First-principles data

Q: What does rev-vdW-DF2 give for HCO adsorbed on Ni-terminated δ-Ni2Si(100) (axes b < a < c) (remark: this method missed its lab check)?
A: The formation energy referenced to gas-phase CH4, H2O and H2 is 1.42 eV.

Q: What does optB88-vdW//rev-vdW-DF2 give for NH adsorbed on Mo(110) (remark: the same calculation in rev-vdW-DF2 missed its lab check)?
A: The E_form using NH3 gas and H2 gas as references is -1.49 eV.

Q: What does RPBE//rev-vdW-DF2 give for Al(iPr-amd)(CH3)* on the mixed Al/Ni termination of NiAl(110) (iPr-amd: N,N'-diisopropylacetamidinate) (remark: the same calculation in rev-vdW-DF2 missed its lab check)?
A: The ΔE_f [Al(s), CH4(g), NH3(g), H2(g) reference] is 8.15 eV.

Q: What does DD-PBE0 give for an interstitial O2 molecule in 1:3:2 amorphous In-Ga-Zn oxide (ratio In:Ga:Zn) (void-adjacent site where it sits as triplet O2 in charge state 0, neither O bonded to a metal, E_F at the CBM, relative to O2 gas) (remark: a learned potential made the glass; not checked against measurements, and a related check on crystals missed; without dispersion; one site in one model)?
A: The E^f (q = 0) is 1.16 eV, the E^f (q = -1) is -0.39 eV and the E^f (q = -2) is -1.77 eV.

Q: What does rev-vdW-DF2 give for NHN/Rh(211) (remark: this method missed its lab check)?
A: The E_form using NH3 gas and H2 gas as references is 0.88 eV.

Q: What does r2SCAN+rVV10//rev-vdW-DF2 give for SiHN(C(CH3)(NCH3))(CH3) adsorbed on Ru(10-15) (remark: the same calculation in rev-vdW-DF2 missed its lab check; some starts fell apart, so it may be short-lived)?
A: The formation energy referenced to gas-phase CH4, NH3, SiH4 and H2 is 0.20 eV.

Q: What does HISS give for interstitial O in amorphous In-Ga oxide (In:Ga = 1:2) (at a site where it rests at charge 0 as a peroxide ion, with O bonded to Ga at 2.00 Å, In at 2.27 Å, and O bonded to Ga at 1.91 Å, Ga at 2.02 Å, Fermi level at the conduction band minimum, against ½O2) (remark: a learned potential made the glass; not checked against measurements, and a related check on crystals missed; one site in one model)?
A: The E^f (q = 0) is 1.15 eV and the E^f (q = -2) is -1.85 eV.

Task: estimate the rev-vdW-DF2 result for SiH2N(CH3)2 surface species on an MoSi2(112) slab (tetragonal, Si-terminated) (remark: this method missed its lab check).
Answer: formation energy referenced to gas-phase CH4, NH3, SiH4 and H2 -0.11 eV

Q: What does HSE06 (relaxed in HSE06) give for V_O defect in amorphous InGaZnO4 with a low density of 4.75 g/cm³ (mean over sites, E_F = E_c, versus ½O2) (remark: a learned potential made the glass; not checked against measurements)?
A: The E^f (q = +2) is 4.21 eV and the E^f (q = 0) is 3.25 eV.

Task: estimate the HSE06 result for interstitial O in amorphous In-Ga-Zn-O with an In:Ga:Zn atomic ratio of 3:1:1 (at a site where it rests at charge 0 as a peroxide ion, with O bonded to Zn at 1.96 Å, In at 2.22 Å, In at 2.26 Å, and O bonded to Ga at 2.03 Å, Zn at 2.05 Å, In at 2.59 Å, Fermi level at the conduction band minimum, against ½O2) (remark: a learned potential made the glass; not checked against measurements, and a related check on crystals missed; a single hole may be bound too weakly; one site in one model; a lower form of another sort isn't counted).
Answer: E^f (q = -1) 0.44 eV

Task: estimate the optB88-vdW//rev-vdW-DF2 result for Pt(CO)2* on Si-terminated PtSi(011) (setting with b < a < c) (remark: the same calculation in rev-vdW-DF2 missed its lab check).
Answer: ΔE_f [Pt(s), CH4(g), H2O(g), H2(g) reference] 2.83 eV

Q: What does r2SCAN+rVV10//rev-vdW-DF2 give for CHC adsorbed on Ir(211) (remark: the same calculation in rev-vdW-DF2 missed its lab check)?
A: The E_form using CH4 gas and H2 gas as references is 1.58 eV.